First-principles data

- nickel trifluoride (C2, No. 5): r2SCAN+U closest Ni–F contact distance 1.79 Å
- Ag2 Ge2 Sc1 Y1 (P3m1, No. 156): DFT-r2SCAN ρλ along the worst axis 164 ×10⁻¹⁶ Ω m²
- Ga1 O6 Sr1 Te1 (P$\bar{3}$1c, No. 163): DFT-r2SCAN ρλ along the worst axis 65.9 ×10⁻¹⁶ Ω m², spin polarization P of the electric current -100 %
- Ga1 Hf3 Mn8 (P3m1, No. 156): DFT-r2SCAN atomic volume 15.3 Å^3/atom
- Fe2 Nb1 Ta1 (P4/mmm, No. 123): DFT-r2SCAN unscreened intraband plasma energy 5.39 eV, lowest bulk plasmon energy 20.58 eV, total solar absorptance of an opaque surface 41 %, VLT (10 nm film) 19 %, spectral width of the indefinite-permittivity range 0.00 eV, average interband ε₂ between 800 and 2500 nm 31
- Ba2 Sb2 Sr1 (P4/mbm, No. 127): DFT-HSE06 theoretical E$_{g}$ 0.00 eV
- Zr10CoSb5 (I422): DFT-r2SCAN slope of ln(magnetic moment) vs. ln(volume) 0.82, incompressibility K 117 GPa
- benjaminite (Ag$_{3}$Bi$_{7}$S$_{12}$): DFT-r2SCAN electron effective mass 0.38 m₀